DFT results

According to r2SCAN on r2SCAN+rVV10 geometries, a Cl atom (bonded to Al and 2 Ni of the surface) of reacted SiHCl3 (split into Cl2HSi (on Ni) and Cl (on Al and Ni)) on bare NiAl(110) (coverage 1.08 per nm²) (remark: other products may be lower) has a Cl Bader charge (ground state) of -0.71 e, a Bader charge on Cl in the core-hole state, including the charge of the hole of -0.13 e and a screening electrons gained by the adsorbate with the core hole (Bader count, which overstates charge transfer) of 0.49.

According to r2SCAN on r2SCAN+rVV10 geometries, a Cl atom (bonded to Mo; accepting 2 H bonds from O; one of 4 alike) of intact adsorbed MoOCl4 on amorphous Al₂O₃ bearing 7.2 OH groups per square nanometer (coverage 0.90 per nm²) (remark: one small patch, and a learned potential made the glass; the surface is metastable, as it has a lower form; less sure, as electrons probably drifted into a level that the hole pulls down) has a Bader charge on Cl in the core-hole state, including the charge of the hole of 0.08 e and a screening electrons gained by the adsorbate with the core hole (Bader count, which overstates charge transfer) of 0.15.

According to r2SCAN on r2SCAN+rVV10 geometries, a Cl atom (bonded to Si of the surface) of reacted HCl (split into Cl (on Si) and H (on N)) on bare β-Si3N4(0001) (coverage 0.67 per nm²) (remark: the surface is metastable, as it has a lower form; other products may be lower) has a Cl Bader charge (ground state) of -0.75 e, a Bader charge on Cl in the core-hole state, including the charge of the hole of 0.03 e and a screening electrons gained by the adsorbate with the core hole (Bader count, which overstates charge transfer) of 0.22.

At the r2SCAN on r2SCAN+rVV10 geometries level, a Cl atom (bonded to Al of the surface) of the adsorbed product of the step MoCl4* → MoCl3* + Cl* (earlier: MoCl5 dissociates at its bond to Cl) on clean (111) surface of aluminum (coverage 0.91 per nm²) (remark: the product may have lower forms) shows a Cl Bader charge (ground state) of -0.81 e, a Bader charge on Cl in the core-hole state, including the charge of the hole of -0.07 e and a screening electrons gained by the adsorbate with the core hole (Bader count, which overstates charge transfer) of 0.45.

At the r2SCAN on r2SCAN+rVV10 geometries level, a Cl atom (in Cl2Ti; bonded to Ti, and to Ru of the surface; one of 2 alike) of the adsorbed product of the step TiCl3* → TiCl2* + Cl* (earlier: TiCl4 dissociates at its bond to Cl) on clean (0001) surface of ruthenium (coverage 0.99 per nm²) (remark: the product may have lower forms) shows a Cl Bader charge (ground state) of -0.61 e, a Bader charge on Cl in the core-hole state, including the charge of the hole of -0.04 e and a screening electrons gained by the adsorbate with the core hole (Bader count, which overstates charge transfer) of 0.65.

According to r2SCAN on r2SCAN+rVV10 geometries, a Cl atom (bonded to Si of the surface) of reacted ClF3 (split into Cl (on Si) and 3 × F (on Si)) on H-terminated Si(100)-(2×1) (one H per dimer atom) (coverage 0.85 per nm²) (remark: other products may be lower) has a Cl Bader charge (ground state) of -0.74 e, a Bader charge on Cl in the core-hole state, including the charge of the hole of 0.00 e and a screening electrons gained by the adsorbate with the core hole (Bader count, which overstates charge transfer) of 0.27.

According to r2SCAN on r2SCAN+rVV10 geometries, a Cl atom (bonded to Mo) of intact adsorbed MoOCl4 on clean (111) surface of iridium (coverage 0.98 per nm²) (remark: partly dissociated, with a bond stretched by over 18%; at best metastable, as a reacted form is lower) has a Cl Bader charge (ground state) of -0.47 e.

According to r2SCAN on r2SCAN+rVV10 geometries, a Cl atom (bonded to 3 Rh of the surface) of reacted AlCl3 (split into AlCl2 (on Rh) and Cl (on Rh)) on clean (111) surface of rhodium (coverage 1.01 per nm²) (remark: other products may be lower) has a Cl Bader charge (ground state) of -0.39 e, a Bader charge on Cl in the core-hole state, including the charge of the hole of -0.01 e and a screening electrons gained by the adsorbate with the core hole (Bader count, which overstates charge transfer) of 0.66.

At the r2SCAN on r2SCAN+rVV10 geometries level, a Cl atom (bonded to Zr, and to Ni of the surface) of intact adsorbed ZrCl4 on bare NiSi(010), in the setting Pnma, whose b is the shortest axis (coverage 0.89 per nm²) (remark: the thin slab distorts; the surface is metastable, as it has a lower form; a bond of the surface opens) shows a Cl Bader charge (ground state) of -0.59 e, a Bader charge on Cl in the core-hole state, including the charge of the hole of -0.03 e and a screening electrons gained by the adsorbate with the core hole (Bader count, which overstates charge transfer) of 0.64.

According to r²SCAN, Cl migration by the interstitial mechanism in Ru2Al3 (I4/mmm) (at the highest saddle for diffusion within the (001) plane, Cl next to 5 Al and 1 Ru, host Ru displaced off the lattice sites) has a partial charge on chlorine from Bader analysis of -1.34 e and a Cl Bader volume of 16.3 Å³.

According to r2SCAN on r2SCAN+rVV10 geometries, a Cl atom (in CH3Cl2HfO; bonded to Hf; Cl-Hf 2.39 Å) of the adsorbed product of the step O-HfCl3* + MeOH → O-HfCl2(OMe)* + HCl (earlier: HfCl4 binds at O-H and loses Cl as HCl) on α-cristobalite SiO2(101) with 4.9 single silanols per nm² (coverage 0.61 per nm²) (remark: the product may have lower forms) has a Cl Bader charge (ground state) of -0.66 e, a Bader charge on Cl in the core-hole state, including the charge of the hole of 0.09 e and a screening electrons gained by the adsorbate with the core hole (Bader count, which overstates charge transfer) of 0.14.

According to r2SCAN on r2SCAN+rVV10 geometries, a Cl atom (bonded to 3 Co of the surface; one of 2 alike) of reacted Si(nPr)Cl3 (split into C3H7ClSi (on Co) and 2 × Cl (on Co)) on clean (0001) surface of cobalt (coverage 1.19 per nm²) (remark: other products may be lower) has a Cl Bader charge (ground state) of -0.56 e, a Bader charge on Cl in the core-hole state, including the charge of the hole of -0.05 e, a screening electrons gained by the adsorbate with the core hole (Bader count, which overstates charge transfer) of 0.59 and a difference between the highest and lowest initial-state Cl 2p3/2 shifts of like atoms of 0.08 eV.

According to r2SCAN on r2SCAN+rVV10 geometries, a Cl atom (bonded to Si of the surface) of reacted ClF3 (split into Cl (on Si) and 3 × F (on Si)) on clean Si-Co-Si trilayer-terminated CoSi₂(111) (coverage 0.91 per nm²) (remark: other products may be lower) has a Cl Bader charge (ground state) of -0.74 e, a Bader charge on Cl in the core-hole state, including the charge of the hole of -0.06 e and a screening electrons gained by the adsorbate with the core hole (Bader count, which overstates charge transfer) of 0.36.

According to r2SCAN on r2SCAN+rVV10 geometries, a Cl atom (bonded to B, and to Mg of the surface; one of 3 alike) of intact adsorbed BCl3 on pristine MgO (100) facet (coverage 0.71 per nm²) (remark: a bond of the surface opens) has a Cl Bader charge (ground state) of -0.75 e, a Bader charge on Cl in the core-hole state, including the charge of the hole of 0.00 e, a screening electrons gained by the adsorbate with the core hole (Bader count, which overstates charge transfer) of 0.14 and a difference between the highest and lowest initial-state Cl 2p3/2 shifts of like atoms of 0.11 eV.

At the r2SCAN on r2SCAN+rVV10 geometries level, a Cl atom (bonded to Si, and to W of the surface) of intact adsorbed SiMe3Cl on bare W(110) (coverage 0.88 per nm²) (remark: at best metastable, as a reacted form is lower) shows a Cl Bader charge (ground state) of -0.78 e, a Bader charge on Cl in the core-hole state, including the charge of the hole of -0.15 e and a screening electrons gained by the adsorbate with the core hole (Bader count, which overstates charge transfer) of 0.36.

At the r2SCAN on r2SCAN+rVV10 geometries level, a Cl atom (in Cl3HOTa; bonded to Ta; accepting an H bond from O; one of 2 alike) of the adsorbed product of the step O-TaCl4* + H2O → O-TaCl3(OH)* + HCl (earlier: TaCl5 binds at O-H and loses Cl as HCl) on amorphous InGaZnO₄ bearing 6.9 OH groups per square nanometer (coverage 0.86 per nm²) (remark: one small patch, and a learned potential made the glass; the surface is metastable, as it has a lower form; the product may have lower forms) shows a Cl Bader charge (ground state) of -0.67 e, a Bader charge on Cl in the core-hole state, including the charge of the hole of 0.05 e, a screening electrons gained by the adsorbate with the core hole (Bader count, which overstates charge transfer) of 0.21 and a difference between the highest and lowest initial-state Cl 2p3/2 shifts of like atoms of 0.07 eV.

At the r2SCAN on r2SCAN+rVV10 geometries level, a Cl atom (bonded to 3 Cu of the surface) of reacted Al2Cl6 (split into Al2Cl5 (on Cu) and Cl (on Cu)) on bare Cu(111) (coverage 1.14 per nm²) (remark: other products may be lower) shows a Cl Bader charge (ground state) of -0.53 e, a Bader charge on Cl in the core-hole state, including the charge of the hole of -0.02 e and a screening electrons gained by the adsorbate with the core hole (Bader count, which overstates charge transfer) of 0.60.

According to r²SCAN, the Cl–vacancy complex in cubic Ta (Im3̄m) (Cl next to 5 Ta) has a partial charge on chlorine from Bader analysis of -0.97 e and a Cl Bader volume of 17.1 Å³.

According to r2SCAN on r2SCAN+rVV10 geometries, a Cl atom (in Cl3Hf; bonded to Hf; one of 2 alike) of the adsorbed product of the step O-H* + HfCl4 → O-HfCl3* + HCl on hydroxylated m-ZrO₂(001) at a bridging OH coverage of 7.5 nm⁻² (coverage 0.93 per nm²) (remark: the product may have lower forms) has a Cl Bader charge (ground state) of -0.67 e, a Bader charge on Cl in the core-hole state, including the charge of the hole of 0.08 e, a screening electrons gained by the adsorbate with the core hole (Bader count, which overstates charge transfer) of 0.20 and a difference between the highest and lowest initial-state Cl 2p3/2 shifts of like atoms of 0.11 eV.

According to r²SCAN, interstitial Cl in AuAl2 (Fm-3m) (another low site, Cl next to 2 Al and 2 Au, host Al displaced off the lattice sites, 1.67 Å from the nearest ideal Al site) has a partial charge on chlorine from Bader analysis of -0.92 e and a Cl Bader volume of 20.1 Å³.

According to r2SCAN on r2SCAN+rVV10 geometries, a Cl atom (bonded to P; one of 2 alike) of intact adsorbed PCl3 on bare RuAl(110) (coverage 1.00 per nm²) (remark: at best metastable, as a reacted form is lower) has a Cl Bader charge (ground state) of -0.54 e, a Bader charge on Cl in the core-hole state, including the charge of the hole of 0.03 e and a screening electrons gained by the adsorbate with the core hole (Bader count, which overstates charge transfer) of 0.73.

At the r2SCAN on r2SCAN+rVV10 geometries level, a Cl atom (bonded to Ta, and to 2 Mo of the surface; one of 2 alike) of intact adsorbed TaCl5 on clean (110) surface of molybdenum (coverage 0.89 per nm²) (remark: at best metastable, as a reacted form is lower) shows a Cl Bader charge (ground state) of -0.63 e, a Bader charge on Cl in the core-hole state, including the charge of the hole of -0.09 e and a screening electrons gained by the adsorbate with the core hole (Bader count, which overstates charge transfer) of 0.64.

At the r2SCAN on r2SCAN+rVV10 geometries level, a Cl atom (in Cl3Hf; bonded to Hf, and to Hf of the surface; one of 2 alike) of the adsorbed product of the step HfCl4 → HfCl3* + Cl* on bare monoclinic HfO2(-111) (coverage 0.76 per nm²) (remark: the product may have lower forms) shows a Cl Bader charge (ground state) of -0.68 e, a Bader charge on Cl in the core-hole state, including the charge of the hole of 0.04 e, a screening electrons gained by the adsorbate with the core hole (Bader count, which overstates charge transfer) of 0.22 and a difference between the highest and lowest initial-state Cl 2p3/2 shifts of like atoms of 0.35 eV.

According to r2SCAN on r2SCAN+rVV10 geometries, a Cl atom (bonded to Al, and to Al of the surface) of intact adsorbed AlMe2Cl on pristine AlN (101̄0) facet (coverage 1.08 per nm²) (remark: at best metastable, as a reacted form is lower) has a Cl Bader charge (ground state) of -0.86 e, a Bader charge on Cl in the core-hole state, including the charge of the hole of -0.07 e and a screening electrons gained by the adsorbate with the core hole (Bader count, which overstates charge transfer) of 0.16.